Simulation summary

We ran r²SCAN on TiNb2Sb [P42/mmc] and found that its a is 5.256 Å and its c lattice constant is 5.262 Å.